{"compound": "monoclinic Ge5SiN8", "space_group": "Pm, No. 6", "system": "neutral v_N defect (site 2 of 8), 28-atom supercell, referenced to the pure elements", "method": "DFT-PBEsol", "E_form [eV]": 3.51}
{"compound": "tetragonal Cd2SSe", "space_group": "P4/mmm, No. 123", "system": "neutral v_Se defect, 32-atom supercell, referenced to the pure elements", "method": "MACE-MPA-0 (machine-learned potential)", "E_form [eV]": 1.52}